First-principles data

Crystal; Space group; System; Theory; Remark; Result
lead zirconate; #55; Ag on the Zr site, dopant-favourable growth limit, (Δμ_Ag, Δμ_Zr) = (0, -9.04) eV with respect to the elements; r2SCAN with HSE06 band edges; not checked against measurements; "formation energy at the VBM for charge state +1 2.96 eV; formation energy at the VBM for charge state 0 3.38 eV; formation energy at the VBM for charge state -1 4.08 eV; formation energy at the VBM for charge state -2 5.11 eV; formation energy at the VBM for charge state -3 6.43 eV; formation energy at the VBM for charge state -4 10.36 eV"
cubic La2O3; Ia-3; B on O's site, with the pure elements as reservoirs; HSE06; not checked against measurements; formation energy at the VBM for charge state -3 21.95 eV
GaAl7N8; #8; Pd on the Al site, chemically ordered alloy, host site 2a with 4-fold N coordination, d_avg = 1.90 Å, in the growth limit that most favors the defect, μ_Pd = -1.05 eV and μ_Al = -2.23 eV vs. the elements; r2SCAN with HSE06 band edges; "an unsure finite-size correction; not checked against measurements"; formation energy at the VBM for charge state -3 16.92 eV
α-arsenic telluride; -; K on the As site, 4i site, CN = 3 (Te), d_avg = 2.67 Å, optimal growth limit for incorporation, with μ_K − μ_K(elemental) = -2.15 eV and μ_As − μ_As(elemental) = 0 eV; r2SCAN+rVV10 with HSE06 band edges; "a lower state may be missing; not converged with the cell's size; not checked against measurements"; formation energy at the VBM for charge state 0 1.30 eV
HZO; #4; La on the Zr site, ordered alloy, under the most favorable growth conditions for the defect, Δμ_La = -8.08 eV and Δμ_Zr = -9.04 eV relative to the elemental phases; r2SCAN with HSE06 band edges; not checked against measurements; formation energy at the VBM for charge state +1 2.19 eV
yttrium aluminum garnet (YAG); -; Sr on the Y site, dopant-favourable growth limit, (Δμ_Sr, Δμ_Y) = (-5.14, -8.05) eV with respect to the elements; r2SCAN with HSE06 band edges + a polaron self-interaction correction; not checked against measurements; formation energy at the VBM for charge state 0 1.99 eV
MgZnSe2; P-4m2; Re on Mg's site, an ordered alloy, with chemical potentials relative to the elements of 0 eV for Re and 0 eV for Mg; r2SCAN+rVV10 with HSE06 band edges; "an unsure finite-size correction; not checked against measurements"; formation energy at the VBM for charge state +3 2.98 eV
galena (lead sulfide); -; Cu at an interstitial site, optimal growth conditions for doping, Cu at 0 eV on a chemical-potential scale where the pure element is 0; r2SCAN+rVV10 with HSE06 band edges + a hydrogenic model with r2SCAN's band mass; "a lower state may be missing; not checked against measurements"; formation energy at the VBM for charge state 0 1.37 eV
arsenic triselenide; #12; Ca on the As site, 4i site, CN = 6 (Se), d_avg = 2.68 Å, optimal growth limit for incorporation, with μ_Ca − μ_Ca(elemental) = -4.65 eV and μ_As − μ_As(elemental) = -0.31 eV; r2SCAN+rVV10 with HSE06 band edges + a hydrogenic model with r2SCAN's band mass; not checked against measurements; formation energy at the VBM for charge state 0 1.03 eV
alpha-molybdenum ditelluride; -; Co at an interstitial site, optimal growth conditions for doping, Co at 0 eV on a chemical-potential scale where the pure element is 0; r2SCAN+rVV10 with HSE06 band edges; "a lower state may be missing; the defect may not keep this charge in a larger cell; not checked against measurements"; formation energy at the VBM for charge state +2 1.28 eV
Mg3CdTe4; P-43m; Y on Mg's site, an ordered alloy, in the growth that favours it most, with chemical potentials relative to the elements of -2.67 eV for Y and -1.02 eV for Mg; r2SCAN+rVV10 with HSE06 band edges; not checked against measurements; "formation energy at the VBM for charge state +1 -0.42 eV; formation energy at the VBM for charge state -1 4.56 eV; formation energy at the VBM for charge state -2 7.92 eV; formation energy at the VBM for charge state -3 10.73 eV; formation energy with the Fermi level at midgap 0.95 eV"
3R-molybdenum disulfide; #160; K on the Mo site, dopant-favourable growth limit, (Δμ_K, Δμ_Mo) = (-2.29, -2.79) eV with respect to the elements; r2SCAN+rVV10 with HSE06 band edges; "an unsure finite-size correction; not checked against measurements"; "formation energy at the VBM for charge state -3 9.51 eV; formation energy at the VBM for charge state -4 11.26 eV"
zincblende indium antimonide; -; Au at an interstitial site, optimal growth conditions for doping, Au at -0.14 eV on a chemical-potential scale where the pure element is 0; r2SCAN+rVV10 with HSE06 band edges; "an unsure finite-size correction; a lower state may be missing; not checked against measurements"; "formation energy at the VBM for charge state +1 0.89 eV; formation energy with the Fermi level at midgap 1.07 eV"
inverse spinel zinc orthostannate; #91; Co at an interstitial site, optimal growth conditions for doping, Co at 0 eV on a chemical-potential scale where the pure element is 0; r2SCAN with HSE06 band edges; "a lower state may be missing; not checked against measurements"; formation energy at the VBM for charge state +1 -0.04 eV
B-niobium pentoxide; -; Cd on the Nb site, dopant-favourable growth limit, (Δμ_Cd, Δμ_Nb) = (-2.15, -7.36) eV with respect to the elements; r2SCAN with HSE06 band edges; not checked against measurements; "formation energy at the VBM for charge state +3 1.54 eV; formation energy at the VBM for charge state +2 2.42 eV; formation energy at the VBM for charge state +1 3.51 eV; formation energy at the VBM for charge state 0 5.30 eV; formation energy at the VBM for charge state -1 7.14 eV; formation energy at the VBM for charge state -2 8.31 eV"
zircon-type hafnium silicate; -; As at an interstitial site, μi = μi(pure element) for every species; HSE06; "a lower state may be missing; an unsure finite-size correction; not checked against measurements"; formation energy at the VBM for charge state +5 -6.37 eV
wurtzite cadmium sulfide; -; K on the Cd site, μ_K = 0 eV and μ_Cd = 0 eV, referenced to the elements; r2SCAN+rVV10 with HSE06 band edges; "not converged with the cell's size; not checked against measurements"; "formation energy at the VBM for charge state +1 0.96 eV; formation energy at the VBM for charge state -1 1.82 eV; formation energy with the Fermi level at midgap 0.71 eV"
rhombohedral barium titanate; -; P on the O site, dopant-favourable growth limit, (Δμ_P, Δμ_O) = (-0.36, -4.17) eV with respect to the elements; r2SCAN with HSE06 band edges; not checked against measurements; "formation energy at the VBM for charge state +4 -6.20 eV; formation energy at the VBM for charge state +3 -4.43 eV; formation energy at the VBM for charge state +2 -1.34 eV; formation energy at the VBM for charge state +1 1.08 eV; formation energy at the VBM for charge state 0 3.75 eV; formation energy at the VBM for charge state -1 6.34 eV"
InAlP2; P-4m2; Ge on In's site, in the growth that favours it most, with chemical potentials relative to the elements of 0 eV for Ge and -0.71 eV for In; r2SCAN with HSE06 band edges; not checked against measurements; "formation energy at the VBM for charge state +1 -0.89 eV; formation energy at the VBM for charge state -1 3.06 eV; formation energy with the Fermi level at midgap 0.24 eV"
rhombohedral bismuth telluride; -; Li on the Bi site, dopant-favourable growth limit, (Δμ_Li, Δμ_Bi) = (-1.77, -0.67) eV with respect to the elements; r2SCAN+rVV10 with HSE06 band edges; not checked against measurements; "formation energy at the VBM for charge state -2 1.19 eV; formation energy with the Fermi level at midgap 0.34 eV"
MgZnO2; #26; B on the Mg site, ordered alloy, under the most favorable growth conditions for the defect, Δμ_B = -2.01 eV and Δμ_Mg = -2.66 eV relative to the elemental phases; r2SCAN with HSE06 band edges + a hydrogenic model with r2SCAN's band mass; "the host itself is unstable; the chemical potentials are unsure; not checked against measurements"; formation energy at the VBM for charge state 0 1.89 eV
cubic scandium oxide; #206; Br on the O site, μi = μi(pure element) for every species; HSE06; "an unsure finite-size correction; not checked against measurements"; formation energy at the VBM for charge state +5 0.01 eV
zincblende gallium antimonide; #216; Ir on the Ga site, dopant-favourable growth limit, (Δμ_Ir, Δμ_Ga) = (-1.02, -0.24) eV with respect to the elements; r2SCAN+rVV10 with HSE06 band edges; "an unsure finite-size correction; not checked against measurements"; "formation energy at the VBM for charge state +1 2.39 eV; formation energy at the VBM for charge state 0 2.59 eV; formation energy at the VBM for charge state -1 3.20 eV; formation energy at the VBM for charge state -2 4.16 eV; formation energy at the VBM for charge state -3 5.61 eV; formation energy with the Fermi level at midgap 2.59 eV"
orthorhombic germanium selenide; -; Ag on the Ge site, μ_Ag = 0 eV and μ_Ge = 0 eV, referenced to the elements; r2SCAN+rVV10 with HSE06 band edges + a hydrogenic model with r2SCAN's band mass; not checked against measurements; formation energy at the VBM for charge state 0 0.98 eV